DFT results

When a neutral missing Ga atom (V_Ga) (site 1 of 3) in Ga3Al2N2P3 (Cm) (30-atom cell) is calculated with DFT (r2SCAN) (remark: doubtful: the result may have an error that comes from the set-up or the analysis), the average outward displacement of the defect's nearest neighbors is 0.181 angstrom.
When Mo2WPt6Ni3 (Cmmm) is calculated with OFR2, the calculated bandgap energy is 0.00 eV.
We ran DFT (r2SCAN) on a neutral missing Zn atom (V_Zn) in BaMgPt2Zn (I-4m2) (25-atom cell) and found that its density of states within about 0.4 eV of the Fermi energy is 0.328 states/eV per atom.
When the Pt3Ag5 (110) surface (P4/mmm) (9.9 Å film) is calculated with rMS-RPBEl, the density of states within about 0.2 eV of the Fermi energy is 0.683 states/eV per atom.
We ran DFT (r2SCAN) on Cu at the Ag position (Cu_Ag) in Ca4AuAg2 (R-3m) (1 in 8) and found that its density of states within about 0.4 eV of the Fermi energy is 0.655 states/eV per atom.
We ran DFT (LDA) on a sheet of TiSbSe4 (C2/m) (1 layer) and found that its cleavage energy Ecl is 0.25 J m-2.
When Ni substituting for Sb (next to 3 Se and 3 Te) in Sb2Se2Te (R3m) (1 in 14) is calculated with rVV10, the energy of substitution is 0.96 eV.
We ran PET-OMat-S (machine-learned potential) on the Mg2Ga2Al3 (100) surface (C2/m) (14.2 Å film) and found that its surface formation energy is 0.63 J m-2.